Calculated properties

Formula, System, Method, Remark, Result
dimerized silicon (100)-(2×1) with one Si–H bond per dimer atom, "reaction Si-H* + ZrI4 → Si-ZrI3* + HI (ligand exchange on a hydrogen-ended surface), in-plane supercell area of 1.18 nm²", rev-vdW-DF2//r2SCAN+rVV10, not checked against measurements, "E(pre-reaction complex) − E(surface) − E(gas-phase reactant) -0.52 eV; energy of reaction ΔEr (reactants and products both separated) 1.12 eV; ΔE (separated reactants → adsorbed products, before desorption) 0.97 eV; energy cost of releasing the product molecule from the surface into the gas phase 0.15 eV"
(2×2) reconstruction of clean GaAs(111)B, "reaction Ga(C2H5)3(g) → Ga(C2H5)2* + C2H5* (dissociative adsorption) at two atoms of one trimer (bare As and bare As), A = 1.66 nm² per surface cell", rev-vdW-DF2//r2SCAN+rVV10, not checked against measurements, "adsorption energy before reaction, E(adsorbed) − E(separated) -0.71 eV; reaction energy at the most stable site found, from separated reactants to product -1.09 eV"